Calculated properties

At the DD-PBE0 on HSE06 geometries level, Cd on Si's site in diamond cubic Si (space group Fd-3m) (charge -1, spin 1/2, about Cs symmetry, nucleus: Si with 4 Si at 2.35 to 2.36 Å, 6.07 Å from the atom with the most spin, mean of 2 alike) (remark: sensitive to the k-mesh; the isotropic part lacks core polarization) shows a ²⁹Si isotropic hyperfine coupling constant of -9.14 MHz and an axial component b of the ²⁹Si hyperfine tensor (A∥ = a + 2b) of -3.50 MHz.
At the PBEsol on HSE06 geometries level, a P-for-Si substitution next to H at an interstitial site (P_Si–H_i) in α-quartz SiO2 (space group P3_221, trigonal) (charge -1, spin 1/2, about C1 symmetry, nucleus: Si with 4 O at 1.59 to 1.63 Å, 2.96 Å from the atom with the most spin) (remark: this charge is never the stable one; the isotropic part lacks core polarization) shows a ²⁹Si isotropic hyperfine coupling constant of 5.89 MHz and an axial component b of the ²⁹Si hyperfine tensor (A∥ = a + 2b) of -0.54 MHz.
According to r²SCAN on HSE06 geometries, a B-for-Si substitution next to an O-for-C substitution (B_Si–O_C) in 4H-SiC (space group P6_3mc, hexagonal) (4H polytype, charge 0, spin 1/2, on the hexagonal site of C and the quasi-cubic site of Si, about Cs symmetry, nucleus: Si with 1 O at 1.85 Å and 3 C at 1.85 to 1.86 Å, 3.6 Å from the atom with the most spin, mean of 2 alike) (remark: rough, as it's sensitive to the k-mesh; the isotropic part lacks core polarization) has a ²⁹Si isotropic hyperfine coupling constant of -22.5 MHz and an axial component b of the ²⁹Si hyperfine tensor (A∥ = a + 2b) of -3.72 MHz.